Simulation summary

Compound & System & Method & Remark & Result \\
\hline
Ge-substituted AlN in the zinc blende structure, 12.5% of cation sites, charge-balanced by empty cation sites (4.17% of cation sites) & stress-free, one quasi-random Al40Ge6N48 cell & r²SCAN+rVV10 & not checked against measurements & lattice parameter a 4.376 Å \\
wurtzite-type GaN with indium substituted on 50% of the cation sites & stress-free, one quasi-random Ga24In24N48 cell & DFT-LDA & not checked against measurements & lattice parameter a 3.327 Å; lattice parameter c 5.396 Å \\